We ran rev-vdW-DF2//r2SCAN+rVV10 on the reaction MoO2Br2 → MoO2Br* + Br* on clean (0001) facet of Ru (1.01 nm² periodic slab model) (remark: not checked against measurements) and found that its reaction energy (from the separated reactants to the adsorbed products) is -3.76 eV.

We ran rev-vdW-DF2 on the reaction Rh(cod)(Cp)* + O* → Rh(cyclo[CH2CH2CHCHCH2CHCHCH])(Cp)* + OH* on Rh(111) (cod: 1,5-cyclooctadiene) (remark: this method puts whole depositions too far uphill; a bond is so stretched that an adsorbate may be little more than its pieces) and found that its reaction energy (each species adsorbed separately) is -1.27 eV.

We ran HSE06-D3(BJ)//r2SCAN+rVV10 on the reaction O-[C4H12NSi]* + RuCp2 → O-Ru(C5H5)* + [C4H12NSi]C5H5 (RuCp2 = bis(cyclopentadienyl)ruthenium) at a full inhibitor layer of bis(dimethylamino)dimethylsilane (bound by SiMe2(NMe2)2 + H* → SiC4H12N* + C2H7N; 2.1 per nm²), less one molecule per cell, on a-SiO2 slab with 4.1 surface OH per nm² (1.45 nm² periodic slab model) (remark: not checked against measurements; one patch of a glass that a learned potential made; the reference layer relaxed to a lower form; the slab has a lower form) and found that its reaction energy (from the separated reactants to the adsorbed products) is 2.61 eV and its reaction energy (from the separated reactants to the separated products) is 3.70 eV.

When the reaction Sc(MeCp)* → Sc* + (MeCp)* on Al/Sc-terminated Al3Sc(111) is calculated with optB88-vdW//rev-vdW-DF2 (remark: this method puts whole depositions too far uphill), the reaction energy (each species adsorbed separately) is 1.35 eV.

We ran optB88-vdW//rev-vdW-DF2 on the surface reaction Ta(CH3O)3(NH3)* → Ta(CH3O)3* + NH3* on the N termination of ε-phase TaN(10-11) (remark: this method puts whole depositions too far uphill) and found that its reaction energy (each species adsorbed separately) is -0.74 eV.

We ran r2SCAN+rVV10 on the reaction Cl* + H* → HCl(g) (recombinative desorption) at two bonded surface atoms (Si-Cl and Ge-H) on otherwise H-passivated Si(110) surface (1.25 nm² simulation cell) (remark: not checked against measurements) and found that its reaction energy (to the separated products) is 2.69 eV, its reaction energy (to the adsorbed products, before desorption) is 2.40 eV and its desorption energy of the gaseous product is 0.29 eV.

We ran optB88-vdW//rev-vdW-DF2 on the elementary step CHC(C)OH* + * → CHC(C)O* + H* on Cu(111) (remark: not checked against measurements) and found that its reaction energy (each species adsorbed separately) is 0.75 eV.

We ran optB88-vdW//r2SCAN+rVV10 on the reaction Et2S → C2H5S* + C2H5* (Et2S = diethyl sulfide) on clean (110) facet of W (1.13 nm² periodic slab model) (remark: not checked against measurements) and found that its reaction energy (from the separated reactants to the adsorbed products) is -3.04 eV.

We ran rev-vdW-DF2 on the reaction Mo(NH3)F6* → MoF6* + NH3* on Mo/N-terminated β-Mo2N(001) (remark: this method puts whole depositions too far uphill; the program warned about an electronic state) and found that its reaction energy (each species adsorbed separately) is -0.05 eV.

When the reaction C4H10N* → C4H8 + NH2* at a full inhibitor layer of butylamine (bound by BuNH2 → C4H10N* + ½ H2; 5.9 per nm²) on clean (110) facet of Mo (1.54 nm² periodic slab model) is calculated with rev-vdW-DF2//r2SCAN+rVV10 (remark: r2SCAN+rVV10 missed its lab check on layers' densities and losses), the reaction energy (to the adsorbed products) is 0.83 eV, the reaction energy (to the separated products) is 1.44 eV and the desorption energy of the gaseous product is 0.61 eV.

When the conversion of Al(CH3CH(CH2)CH3)2 and TiCl4 into Al(CH3CH(CH2)CH3)2Cl and TiCl3 (all adsorbed) on the aluminum-terminated (110) face of Al3Ti is calculated with r2SCAN+rVV10//rev-vdW-DF2 (remark: this method puts whole depositions too far uphill; may include the slab's own magnetism), the reaction energy (each species adsorbed separately) is 0.17 eV.

When the reaction N-H* + MoO2Cl2 → N-MoO2Cl* + HCl at a full inhibitor layer of benzoic acid (bound by PhCOOH + NH2* → C7H5O2* + NH3; 4.3 per nm²) on a-Si3N4 slab terminated by NH2 (4.3 nm⁻²) and NH (4.3 nm⁻²) (1.16 nm² periodic slab model) is calculated with HSE06-D3(BJ)//r2SCAN+rVV10 (remark: not checked against measurements; its edge-sharing tetrahedra may be unusually reactive; one patch of a glass that a learned potential made; the slab has a lower form), the reaction energy (from the separated reactants to the separated products) is 1.44 eV.